With PBEsol on r²SCAN geometries, we obtain for interstitial F (2.3 Å into the electrode from the electrode's outer plane; nearest its centre are F at 0.0 Å, Ti at 2.2 Å and Ti at 2.2 Å) in a stack of TiN(001)/m-HfO2(010)/TiN(001) stack (remark: atoms' shifts narrowly missed their lab check; one small model of the interface; the stack has a lower, rebuilt form; includes a wider rearrangement of the stack; atoms move off their sites) an initial-state Ti 2p binding-energy shift caused by the defect (mean over 2 atoms 2.2 Å from the defect's centre) of -0.14 eV, an initial-state Ti 2p binding-energy shift caused by the defect (mean over 2 atoms 2.3 Å from the defect's centre) of -0.05 eV, an initial-state Ti 2p binding-energy shift caused by the defect (one atom 2.4 Å from the defect's centre) of -0.25 eV, an initial-state N 1s binding-energy shift caused by the defect (one atom 2.4 Å from the defect's centre) of 0.69 eV, an initial-state N 1s binding-energy shift caused by the defect (one atom 2.8 Å from the defect's centre, the lower in value of 2 sorts there) of -0.04 eV and an initial-state N 1s binding-energy shift caused by the defect (mean over 2 atoms 2.8 Å from the defect's centre, the higher in value of 2 sorts there) of 0.07 eV.